DFT results

amorphous Al2O3, reaction Al-O + HBr → Al-Br + H-O of one molecule with one Al-O bond, lowest found in a search over such bonds
functional: rev-vdW-DF2 on r2SCAN+rVV10 geometries
remark: the same calculation in r2SCAN+rVV10 missed its lab check on reaction energies; a learned potential made the glass; the search is unsure in glasses with a metal; the attacked bond doesn't fully break
ΔrE relative to the infinitely separated molecule and glass, negative if exoergic: 0.08 eV

bare Mo(110), reaction [C4H9S]* + AlEt3 → Et* + [C4H9S]AlEt2 (AlEt3 = triethylaluminium) at a full inhibitor layer of butanethiol (bound by BuSH → C4H9S* + ½ H2; 5.9 per nm²), less one molecule per cell,, 1.54 nm² cell
functional: optB88-vdW//r2SCAN+rVV10
remark: not checked against measurements; the separated products may be too high
reaction energy including product desorption, relative to the separated reactants: 1.24 eV

(0001) surface of ruthenium carrying 8.9 O per nm² on the terrace, etch step *RuO + *O → RuO2(g) (the Ru is an adatom, and takes O from the terrace), lateral cell area of 1.01 nm²
functional: rev-vdW-DF2//r2SCAN+rVV10
remark: not checked against measurements
reaction energy with the products still adsorbed: -0.29 eV
reaction energy to the adsorbed product in its most stable configuration found: -0.51 eV

bare r-TiO2(110) (r = rutile), etch step HF(g) → F (on 1 Ti) + H (on 1 O) (HF splitting its H-F bond, starting over Ti and O), lateral cell area of 1.15 nm²
functional: rev-vdW-DF2//r2SCAN+rVV10
remark: not checked against measurements; sensitive to the slab's thickness
reaction energy ΔEr from the isolated reactants to the product: -1.48 eV

OH/NH-covered β-Si3N4(0001), with 6.0 OH nm⁻² and 6.0 NH nm⁻², reaction Ru(chd)(CO)3 → Ru(chd)(CO)2* + CO (Ru(chd)(CO)3 = tricarbonyl(1,3-cyclohexadiene)ruthenium), lateral cell area: 1.50 nm²
functional: HSE06-D3(BJ)//r2SCAN+rVV10
remark: not checked against measurements; the slab has a lower form
ΔE_rxn (separated reactants → adsorbed products): 0.68 eV
reaction energy including product desorption, relative to the separated reactants: 0.83 eV
product desorption energy: 0.15 eV

the reaction Mo(NH)I* → Mo(NH)* + I* on Mo/N-terminated β-Mo2N(001)
functional: RPBE//rev-vdW-DF2
remark: this method puts whole depositions too far uphill; the program warned about an electronic state
energy change of the surface reaction, each species adsorbed on its own: 0.46 eV

hydroxyl-covered (-111) face of monoclinic-phase HfO2 with 2.3 singly coordinated and 2.3 bridging OH species per nm², reaction O-H* + Hf(NMe2)4 → O-Hf(NMe2)3* + HNMe2 (Hf(NMe2)4 = tetrakis(dimethylamido)hafnium), lateral cell area: 1.31 nm²
functional: optB88-vdW//r2SCAN+rVV10
remark: not checked against measurements
ΔE_rxn (separated reactants → adsorbed products): -2.86 eV
reaction energy including product desorption, relative to the separated reactants: -2.45 eV
product desorption energy: 0.41 eV

the reaction AlH2(N(CH3)3)* → AlH(N(CH3)3)* + H* on Al-terminated RuAl(100)
functional: r2SCAN+rVV10//rev-vdW-DF2
remark: this method puts whole depositions too far uphill
energy change of the surface reaction, each species adsorbed on its own: 0.97 eV

breakdown of Al(C2H5)Cl2 already adsorbed on Al/Ni-terminated NiAl(110) into AlCl2* and C2H5*
functional: rev-vdW-DF2
remark: this method puts whole depositions too far uphill
energy change of the surface reaction, each species adsorbed on its own: 0.49 eV

the reaction N2H4* → NH2NH* + H* on Rh(111) precovered with 2.0 CH2CHCH2 per nm², 1.01 nm² cell
functional: rev-vdW-DF2
remark: not checked against measurements
energy change of the surface reaction, each species adsorbed on its own: -0.46 eV

(110) surface of tungsten carrying 3.5 Cl per nm² on the terrace, etch step *WCl4 + *Cl → WCl5(g) (the W is an adatom, and takes Cl from the terrace), lateral cell area of 1.13 nm²
functional: rev-vdW-DF2//r2SCAN+rVV10
remark: not checked against measurements
reaction energy with the products still adsorbed: 0.82 eV
reaction energy to the adsorbed product in its most stable configuration found: 0.66 eV

clean silicon (001) 2×1 surface with one germanium atom in the nearest like top-layer site not bonded to the site, reaction PH3(g) → PH2* + H* (dissociative adsorption) at the two atoms of one dimer (bare Si and bare Si), 2.36 nm² slab cell
functional: HSE06-D3(BJ)//r2SCAN+rVV10
remark: not checked against measurements
overall reaction energy, from the separated reactants to the product: -2.40 eV